Simulation summary

formula; space group; case; functional; remark; r_min(Ar–Hf), charge state q = +2 [Å]
HfSiO4; I41/amd; interstitial Ar; hybrid DFT (HSE06); the guest may have taken a host atom's site; 2.49